Simulation summary

When trigonal HfO₂ [P3̄m1, no. 164] is calculated with SevenNet-l3i5+D3(BJ) (machine-learned potential), the formation enthalpy is -3.4 eV/atom. When HfO2 (monoclinic, P21/c) is measured, the formation enthalpy is -1144.7 kJ/mol (298 K).